First-principles data

Calculations on the etch step *PtO + *O → PtO2(g) (the Pt is an adatom, and takes O from the terrace) on O-covered Pt(111) (3.7 O atoms per nm² on the terrace) (in-plane supercell area: 1.07 nm2) with r2SCAN+rVV10 (remark: its electronic state is in doubt) yield a Pt-O distance at the transition state (a bond that the reaction forms) of 2.73 Å, a Pt-O distance at the transition state (a bond that the reaction breaks, shorter of two) of 1.98 Å, a Pt-O distance at the transition state (a bond that the reaction breaks, longer of two) of 2.88 Å and a lower bound on the transition state's imaginary frequency of 124 cm-1.